Computed values

CuNb2S4 (P3m1) by r²SCAN+rVV10 -> CIE 1976 lightness 67, CIELAB a* 3, colour coordinate b* -4, CIE 1976 a,b chroma 5
Ag6BaY5 (Cmmm) by r2SCAN meta-GGA -> CIE 1976 lightness 69, CIELAB a* 8, colour coordinate b* 3, CIE 1976 a,b chroma 8
Fe2GaMn (F-43m) by r2SCAN meta-GGA -> CIE 1976 lightness 76, CIELAB a* -1, colour coordinate b* 2, CIE 1976 a,b chroma 2
Ni8ScY3 (R3m) by r2SCAN meta-GGA -> CIE 1976 lightness 83, CIELAB a* 2, colour coordinate b* 6, CIE 1976 a,b chroma 6
As2BiNa3Sr2Yb (Amm2) by r²SCAN+rVV10 -> CIE 1976 lightness 65, CIELAB a* -2, colour coordinate b* -6, CIE 1976 a,b chroma 6
CN2Zr8 (C2/m) by r2SCAN meta-GGA -> CIE 1976 lightness 76, CIELAB a* -1, colour coordinate b* 3, CIE 1976 a,b chroma 3
PdPtRh (P3m1) by r2SCAN meta-GGA -> CIE 1976 lightness 90, CIELAB a* 0.00, colour coordinate b* 4, CIE 1976 a,b chroma 4
SrGaBi (Pnma) by r²SCAN+rVV10 -> CIE 1976 lightness 75, CIELAB a* 0.00, colour coordinate b* -2, CIE 1976 a,b chroma 2
InSr2Zn (Fm-3m) by r2SCAN meta-GGA -> CIE 1976 lightness 82, CIELAB a* -1, colour coordinate b* -6, CIE 1976 a,b chroma 6
P4Rh6Zn (P-6m2) by r2SCAN meta-GGA -> CIE 1976 lightness 74, CIELAB a* 1, colour coordinate b* -2, CIE 1976 a,b chroma 2
Ag2LaSr2 (P4/mbm) by r2SCAN meta-GGA -> CIE 1976 lightness 81, CIELAB a* -3, colour coordinate b* 5, CIE 1976 a,b chroma 6
Al2GaGe2PdSc3 (Amm2) by r2SCAN meta-GGA -> CIE 1976 lightness 77, CIELAB a* -1, colour coordinate b* 1, CIE 1976 a,b chroma 2
BaMgSn2 (Pnma) by r2SCAN meta-GGA -> CIE 1976 lightness 78, CIELAB a* -2, colour coordinate b* -2, CIE 1976 a,b chroma 3
NiSb2U (P4/nmm) by r2SCAN meta-GGA -> CIE 1976 lightness 74, CIELAB a* 6, colour coordinate b* 0.00, CIE 1976 a,b chroma 6
Y2MgSnN (P4/mmm) by r2SCAN meta-GGA -> CIE 1976 lightness 70, CIELAB a* -3, colour coordinate b* -1, CIE 1976 a,b chroma 4
Ba2BiPtO6 (Fm-3m) by r2SCAN meta-GGA -> CIE 1976 lightness 57, CIELAB a* -3, colour coordinate b* -10, CIE 1976 a,b chroma 10